Calculated properties

- ZrS3 (zirconium trisulfide) (No. 11), Cu(S) (site 1 of 3), 1-in-24 replacement: r2SCAN+D3(BJ) computed energy gap between occupied and unoccupied states 0.000 eV
- RbKAuP (Amm2), Si substituting for P (4-fold site), 1 in 8: r2SCAN+D3(BJ)-ATM computed energy gap between occupied and unoccupied states 0.379 eV